{"formula": "SiH2F2* -> SiHF2* + H* on RhSi(011) with the MnP structure, Si-terminated, in the b < a < c setting", "xc": "RPBE//rev-vdW-DF2", "remark": "the barrier may be too low, as DFT didn't follow the whole path", "activation energy from the adsorbed reactant [eV]": 0.03, "E_TS − E(gas-phase reactant) [eV]": 0.09}
{"formula": "splitting of RuCl(CO)* into RuCl* and CO* on the aluminum-terminated (100) face of RuAl already carrying 5.6 adsorbed iodine atoms per square nanometer", "case": "surface cell area 1.07 nm²", "xc": "RPBE//rev-vdW-DF2", "remark": "the barrier may be too high, as the path starts above the reactants' lowest state; the saddle has no imaginary mode on a rigid slab; the surface itself rearranges", "activation energy from the adsorbed reactant [eV]": 1.74, "change in transition-state energy from the clean surface, with both energies relative to the gas [eV]": 1.72}
{"formula": "elementary step SiI2CH2CHCH2* → SiICH2CHCH2* + I* at the Ni/Si-terminated (111) surface of NiSi", "xc": "rev-vdW-DF2", "remark": "this method missed its lab check", "activation energy from the adsorbed reactant [eV]": 0.10}
{"formula": "CH3OH* dissociation into CH3O* and H* on the Si-terminated C49-TiSi2(021) surface (a < c < b)", "xc": "r2SCAN+rVV10//rev-vdW-DF2", "remark": "the same calculation in rev-vdW-DF2 missed its lab check", "activation energy from the adsorbed reactant [eV]": 0.36, "E_TS − E(gas-phase reactant) [eV]": -0.21}
{"formula": "surface decomposition of CH3C(CH)NCH* to CH2C(CH)NCH* + H* on the Si termination of CoSi2(111)", "xc": "rev-vdW-DF2", "remark": "this method missed its lab check", "activation energy from the adsorbed reactant [eV]": 1.00}
{"formula": "the reaction COH* → OH* + C* on Ru(0001) precovered with 9.8 O per nm²", "case": "1.02 nm² cell", "xc": "r2SCAN+rVV10//rev-vdW-DF2", "remark": "the same calculation in rev-vdW-DF2 missed its lab check on clean surfaces' barriers; the barrier may be too high, as the path starts above the reactants' lowest state", "activation energy from the adsorbed reactant [eV]": 2.19, "E_TS − E(separately adsorbed products) [eV]": 1.25, "change in transition-state energy from the clean surface, with both energies relative to the gas [eV]": 1.51}
{"formula": "reaction Al(Me-amd)Cl* → Al(Me-amd)* + Cl* on Al-terminated θ-CuAl2(001)", "case": "Me-amd: N,N'-dimethylacetamidinate", "xc": "RPBE//rev-vdW-DF2", "activation energy from the adsorbed reactant [eV]": 0.88}
{"formula": "surface decomposition of Al(CH3)Br* to Al(CH3)* + Br* on the Al termination of Al3Ta(110)", "xc": "RPBE//rev-vdW-DF2", "remark": "the saddle has no imaginary mode on a rigid slab", "activation energy from the adsorbed reactant [eV]": 0.32}
{"formula": "the reaction Al(CH3CH(CH2)CH3)2F* → Al(CH3CH(CH2)CH3)F* + CH3CH(CH2)CH3* on Al/Ni-terminated NiAl(110)", "xc": "optB88-vdW//rev-vdW-DF2", "remark": "the same calculation in rev-vdW-DF2 missed its lab check", "activation energy from the adsorbed reactant [eV]": 0.37, "E_TS − E(gas-phase reactant) [eV]": -1.50}
{"formula": "C2H2* → 2 CH* on Si-terminated TaSi2(10-12)", "xc": "rev-vdW-DF2", "remark": "this method missed its lab check", "activation energy from the adsorbed reactant [eV]": 0.76, "E_TS − E(gas-phase reactant) [eV]": -1.87}
{"formula": "surface decomposition of Co(C2H4)* to Co* + C2H4* over Co(0001)", "xc": "rev-vdW-DF2", "remark": "this method missed its lab check; the saddle has no imaginary mode on a rigid slab", "activation energy from the adsorbed reactant [eV]": 0.26}
{"formula": "elementary step AlClF2* → AlF2* + Cl* at the Al/Ir-terminated (110) surface of IrAl", "xc": "rev-vdW-DF2", "remark": "this method missed its lab check; an earlier saddle may be higher", "activation energy from the adsorbed reactant [eV]": 0.37, "E_TS − E(gas-phase reactant) [eV]": -1.83}